1. Ge-H bond cleavage in GeH(SiH3)F-H (SiGe cluster model) by aqueous HF, 3 further explicit waters, etchant at 1 mol/L, an alternative to the lowest path found, direct path with no adduct: PBE0-D3(BJ)/SMD//B3LYP-D4 (remark: this method missed its lab check; ωB97M-V's barriers for Ge and SiGe are far above those from measured etch rates) ΔG‡(25 °C, largest rise from reactants or any earlier minimum) 121.3 kJ/mol
2. Si-O bond breaking by NH2O⁻(aq) in SiO2 modeled as a SiF3-OSi(OH)3 cluster, 3 further explicit waters, etchant at 1 mol/L, an alternative to the lowest path found, associative path: r2SCAN-D4/SMD//B3LYP-D4 (remark: this method missed its lab check) ΔG‡(25 °C, largest rise from reactants or any earlier minimum) 51.4 kJ/mol